Task: estimate the rev-vdW-DF2 result for ZnC₂S₄ (P2₁/c, #14).
Answer: volume 18 Å³ per atom

Task: estimate the PET-OMat-S (machine-learned potential) result for Mn₂Co₂N (Cmmm, #65).
Answer: volume 10 Å³ per atom